DFT results

CoNiAl2 (P4/mmm), (110) surface, 10.2 Å film by MEAM (force field) => surface energy σ 1.49 J/m^2
ErTaO$_{4}$(100) (I$\bar{4}$m2), t$_{film}$ = 8.0 Å by DFT-PBEsol => surface energy σ 0.51 J/m^2
CrMoN2 (P63/mmc), (10-10) surface, 12.0 Å film by PET-OMat-S (machine-learned potential) => surface energy σ 1.78 J/m^2
Ni3Sn2Sb2 (C2/m), (001) surface, 10.2 Å film by DFT-PBEsol => surface energy σ 0.87 J/m^2
RhCuAl$_{4}$(100) (I422), t$_{film}$ = 6.0 Å by PET-MAD-S 1.6 (machine-learned potential) => surface energy σ 1.73 J/m^2
CoV$_{2}$Se$_{4}$(010) (C2/m), t$_{film}$ = 6.7 Å by DFT (LDA) (remark: doubtful: it includes the strain energy of another functional's geometry) => surface energy σ 0.95 J/m^2
WMo (Imma), (001) surface, 8.9 Å film by EAM (force field) => surface energy σ 2.40 J/m^2
TiSiC$_{2}$(11$\bar{2}$0) (P3m1), t$_{film}$ = 4.9 Å by DFT-PBEsol => surface energy σ 2.23 J/m^2
AgCuAl(010) (Imm2), t$_{film}$ = 4.8 Å by DFT-PBEsol => surface energy σ 1.50 J/m^2
ZrTaN$_{2}$(11$\bar{2}$0) (P$\bar{6}$m2), t$_{film}$ = 6.1 Å by DFT-PBE => surface energy σ 2.24 J/m^2
GeSb$_{2}$Se$_{2}$Te$_{2}$(11$\bar{2}$0) (R$\bar{3}$m), t$_{film}$ = 8.5 Å by PET-OMAD-S (machine-learned potential) => surface energy σ 0.30 J/m^2
Zn2SSe (R3m), (11-20) surface, 3.9 Å film by r²SCAN+rVV10 (remark: doubtful: it includes the strain energy of another functional's geometry) => surface energy σ 0.49 J/m^2